Calculated properties

α-cristobalite SiO$_2$(101) with 4.9 Q³ silanols/nm², C atom (in C4H10O2Sb; bonded to 2 H, O and C; C-O 1.44 Å, C-C 1.51 Å) of the adsorbed product of the step O-H* + Sb(OEt)3 → O-Sb(OEt)2* + EtOH, coverage 0.61 per nm²; PBEsol ΔSCF on r²SCAN+rVV10 geometries (remark: its lab check passed, but had no case like this; the product may have lower forms; less sure, as electrons probably drifted into a level that the hole pulls down); E$_B$(C 1s) (adsorbate-free surface E$_{vac}$ = 0, calibrated to one experimental line) 292.00 eV